formula; space group; case; method; remark; result
Ag4In3Sn; Pmm2; -; r2SCAN; doubtful: it includes the strain energy of another functional's geometry; ΔEf 0.02 eV per atom
Y2Pd2Pb; P4/mbm, tetragonal; (100) surface, slab thickness = 3.9 Å; PBEsol; -; electron work function 3.45 eV
TiSn2S4Se2; P3m1, trigonal; neutral titanium self-interstitial (Ti_i), 36-site supercell, all Δμ = 0 relative to the elemental phases; rev-vdW-DF2; -; ΔEf -2.05 eV
ordered Ga0.25Al0.75Sb; R3m, rhombohedral; (11-20) surface, slab thickness = 6.6 Å; LDA; -; conduction band minimum below the vacuum level 4.82 eV